Simulation summary

* Cs2ZrCl4Br2 (C2/m, no. 12), (100) surface, 12.8-Å-thick slab: HSE06 mean distance to the nearest neighbour 2.758 Å, distance between the film's outermost nuclei 10.96 Å, shortest distance between two atoms 2.457 Å
* ZrTa3Ga2 (Fmm2, no. 42), (110) surface, 6.7-Å-thick slab: r2SCAN mean distance to the nearest neighbour 2.686 Å, distance between the film's outermost nuclei 5.016 Å, shortest distance between two atoms 2.606 Å